The reaction [C6H6N]* + Hf(OiPr)4 → OiPr* + [C6H6N]Hf(OiPr)3 (Hf(OiPr)4 = tetraisopropoxohafnium) at a full inhibitor layer of aniline (bound by aniline + OH* → C6H6N* + H2O; 4.2 per nm²), less one molecule per cell, on amorphous HfO2 with 6.7 OH/nm² (1.19 nm² periodic slab, gas held at 10 Pa) was studied in transition-state theory on ωB97M-V//r2SCAN+rVV10 (remark: not checked against measurements; from a constrained structure, not a true saddle; one patch of a glass that a learned potential made; with estimated vibrations), where its log10 of the probability of reaction per gas-surface collision at 250 °C equals -4.1.
Within transition-state theory on rev-vdW-DF2//r2SCAN+rVV10, (ethylcyclopentadienyl)(pyrrolyl)ruthenium adsorbed on a full inhibitor layer of aniline (bound by aniline → C6H6N* + ½ H2; 4.5 per nm²), less one molecule per cell, on bare TiN(100) slab (1.78 nm² periodic slab, gas held at 10 Pa) (remark: not checked against measurements; with estimated vibrations) is found to have a log10 of the equilibrium fractional coverage by the intact molecule at 250 °C, ignoring reactions of -9.8.
Within transition-state theory on r2SCAN+rVV10, the reaction O-H* + HfCl4 → O-HfCl3* + HCl at a full inhibitor layer of (dimethylamino)trimethylsilane (bound by SiMe3(NMe2) → SiC3H9* + C2H6N*; 0.7 per nm²) on SiO2 (amorphous, dried, strained exposed Si, 1.4 free OH/nm²) (1.45 nm² periodic slab, gas held at 10 Pa) (remark: not checked against measurements; one patch of a glass that a learned potential made; the slab has a lower form; with estimated vibrations) is found to have a common logarithm of the net per-site reaction rate in s⁻¹ at 150 °C, competition from other reactions ignored of 3.6, a common logarithm of the net per-site reaction rate in s⁻¹ at 250 °C, competition from other reactions ignored of 2.9 and a common logarithm of the net per-site reaction rate in s⁻¹ at 350 °C, competition from other reactions ignored of 2.4.
The reaction [C4H9S]* + MoCp2H2 → H* + [C4H9S]MoH(C5H5)2 (MoCp2H2 = bis(cyclopentadienyl)dihydridomolybdenum) at a full inhibitor layer of butanethiol (bound by BuSH → C4H9S* + ½ H2; 6.1 per nm²), less one molecule per cell, on clean (110) surface of tungsten (slab cell with a surface area of 1.48 nm²) was studied in r2SCAN+rVV10 (remark: not checked against measurements; from a constrained structure, not a true saddle; the reference layer relaxed to a lower form; the top may be a constrained point on the way into the layer), where its energy of the transition state with respect to the separated reactants equals 2.73 eV and its Ea from the adsorbed state equals 3.30 eV.
The reaction [C2H3O2]* + Hf(OiPr)4 → OiPr* + [C2H3O2]Hf(OiPr)3* (Hf(OiPr)4 = tetraisopropoxohafnium) at a full inhibitor layer of acetic acid (bound by AcOH → C2H3O2* + ½ H2; 6.7 per nm²), less one molecule per cell, on clean (111) surface of copper (1.48 nm² periodic slab, gas held at 10 Pa) was studied in transition-state theory on r2SCAN+rVV10 (remark: not checked against measurements; an unconfirmed saddle; the product can fall back, so it assumes a further step that takes 1 s; with estimated vibrations), where its common logarithm of the net per-site reaction rate in s⁻¹ at 150 °C, competition from other reactions ignored equals -3.4, its common logarithm of the net per-site reaction rate in s⁻¹ at 250 °C, competition from other reactions ignored equals -5.7 and its common logarithm of the net per-site reaction rate in s⁻¹ at 350 °C, competition from other reactions ignored equals -7.3.
Within transition-state theory on r2SCAN+rVV10, the reaction F* + Hf(MeCp)2Me(OMe) → OMe* + Hf(MeCp)2MeF (Hf(MeCp)2Me(OMe) = methoxo(methyl)bis(methylcyclopentadienyl)hafnium) on F/NH-terminated amorphous Si3N4 (4.3 F nm⁻², 4.3 NH nm⁻²) (1.16 nm² periodic slab, gas held at 10 Pa) (remark: this method missed its lab check on sticking probabilities; a higher saddle may lie on the way; its edge-sharing tetrahedra may be unusually reactive; one patch of a glass that a learned potential made; the slab has a lower form) is found to have a common logarithm of the net per-site reaction rate in s⁻¹ at 150 °C, competition from other reactions ignored of -6.9, a common logarithm of the net per-site reaction rate in s⁻¹ at 250 °C, competition from other reactions ignored of -6.5, a common logarithm of the net per-site reaction rate in s⁻¹ at 350 °C, competition from other reactions ignored of -6.2 and a common logarithm of the net per-site reaction rate in s⁻¹ at 450 °C, competition from other reactions ignored of -6.0.
Within optB88-vdW//r2SCAN+rVV10, MoCl5 adsorbed on a full inhibitor layer of phenylphosphonic acid (bound by PhPO3H2 → PC6H6O3* + ½ H2; 2.0 per nm²) on clean (110) surface of molybdenum (slab cell with a surface area of 1.54 nm²) (remark: not checked against measurements; the adsorbed precursor is ionized, so this holds only at about one per cell) is found to have a non-dissociative adsorption energy (negative if bound) of -2.57 eV.
The reaction HfCl4 → HfCl3* + Cl* at a full inhibitor layer of butanethiol (bound by BuSH → C4H9S* + ½ H2; 5.7 per nm²) on (2×2)-O/Ru(0001) with 1/4 ML of O at hcp sites (slab cell with a surface area of 1.76 nm²) was studied in r2SCAN+rVV10 (remark: not checked against measurements; the inhibitors move aside, over an unknown barrier; the top may be a constrained point on the way into the layer), where its energy of the transition state with respect to the separated reactants equals 1.67 eV, its Ea from the adsorbed state equals 2.02 eV and its increase in TS energy caused by the inhibitor, relative to the uninhibited surface, each at its best site equals 3.97 eV.